DFT (r2SCAN) gives a neutral zinc vacancy defect (site 1 of 2) in Cd₃Hg₃Zn₂Se₈ (Cmm2) (32-atom supercell) a calculated largest spacing between adjacent energy levels near the Fermi level of 0.716 eV and a calculated ε(lowest unoccupied) − ε(highest occupied) of 0.000 eV. PET-OMat-S (machine-learned potential) predicts that a Hf₂Zr₂CN(100) slab (Cmmm) (3.8-Å-thick slab) has a surface energy γ of 1.88 J/m². PBEsol+D3(BJ) gives a Sr₂ZnPAs(100) slab (P2₁/m) (21.1-Å-thick slab) (remark: doubtful: it includes the strain energy of another functional's geometry) a surface energy γ of 0.73 J/m². DFT (r2SCAN) predicts that a ZrGa₂Al₃(001) slab (C2/c) (11.7-Å-thick slab) has a DOS within ~0.2 eV of EF of 0.308 states/eV per atom. DFT (r2SCAN) predicts that a SrRh₂Ga₂(100) slab (I4/mmm) (6.5-Å-thick slab) has an E_vac − EF of 3.72 eV. DFT (r2SCAN) predicts that a substitutional cobalt impurity at the iron site in YFeIrSi₂ (I-4m2) (1-in-5 replacement) has a DOS within ~0.4 eV of EF of 0.426 states/eV per atom. HSE12s gives a neutral Pd vacancy (next to 4 Mn and 8 Pd) in MnCoPd6 (P4/mmm) (32-atom cell) a DOS within ~0.4 eV of EF of 0.467 states/eV per atom, a spin polarisation of the electronic states near the Fermi level of -45.76 %, a M_tot per cell of 33.79 μ_B and a highest spin magnetic moment among all atomic sites of 4.576 μ_B. rVV10 predicts that V2Se3 (C2/m) (remark: without LO-TO splitting) has a top zone-centre optical mode of 334 cm-1. DFT (r2SCAN) gives a CsCl-type LuCd(110) slab (Pm-3m) (15.3-Å-thick slab) a DOS within ~0.2 eV of EF of 0.862 states/eV per atom. DFT (r2SCAN) gives a BaZnGa(11-20) slab (P6₃/mmc) (8.7-Å-thick slab) a DOS within ~0.2 eV of EF of 0.971 states/eV per atom. PBEsol+U predicts that Hf substituting for La (site 1 of 2) in La4MnOSe6 (P63mc) (1 in 8) (remark: doubtful: the moment doesn't fit the electron count, so bands are partly filled on this k-mesh) has a M_tot per cell of 9.237 μ_B and a highest spin magnetic moment among all atomic sites of 4.516 μ_B. DFT (r2SCAN) gives the (110) surface of ThSb (Pm-3m) (8.1 Å film) a DOS within ~0.2 eV of EF of 0.905 states/eV per atom.